[an optimally tuned hybrid (PBE-based)] orthorhombic BiF₃: optimally tuned αSR = 35.5 %, position variance ⟨r²⟩ − ⟨r⟩² of the tuning Wannier function = 0.59 Å²
[HSE06+D3] MnVOF₅·4H₂O (P1): formation energy = -1.8 eV/atom
[r2SCAN] Zn₂TeS (Cm), (010) slab (remark: on (010), next to S and Zn): dissociative adsorption barrier of gas-phase H₂ (r2SCAN) = 1.164 eV, final-state energy for H₂ dissociation onto adjacent sites (r2SCAN) = 1.03 eV, r²SCAN transition state energy for dissociative chemisorption of H₂ = 1.16 eV
[r2SCAN] Ta-W compound Ta₅W₄ (I4/mmm): elastic shear modulus = 65 GPa, elastic modulus = 180 GPa
[r2SCAN+U] zinc nickel tantalum oxide Zn₂NiTa₂O₈ (C2/c): cell volume per atom = 11 Å³/atom
[r2SCAN] Y-Mg-In compound Y₄Mg₃In (Im3̄m): compression modulus = 50 GPa
[HSE06, as a correction to r2SCAN+rVV10] stannite Ag₂ZnSnS₄, (110) slab, against: GaAs: E_vac − E_VBM (HSE06) = 6.59 eV, electron affinity (EA) from the HSE06 hybrid functional = 5.23 eV
[r2SCAN] nickel platinum antimonide Ni₉Pt₂Sb (P3̄m1): formation energy = -0.1 eV/atom
[r2SCAN] potassium thorium oxide K₂ThO₃ (C2/c): elastic shear modulus = 30 GPa, elastic modulus = 79 GPa
[r2SCAN+rVV10] KTl3Se2 (C2/m), (201) surface: VBM depth below vacuum = 3.5 eV
[r2SCAN] La-Al compound LaAl₅ (P6/mmm), spin-unpolarized: cell volume per atom = 20 Å³/atom
[r2SCAN] zirconium niobium carbide ZrNb₂C₃ (P3̄m1): formation energy = -0.8 eV/atom